According to ωB97M-V//ωB97X-D3(BJ), the gas-phase dissociation MgCl(NEt2) → MgCl + NEt2 (remark: not checked against measurements) has a dissociation energy at 0 K of 3.05 eV.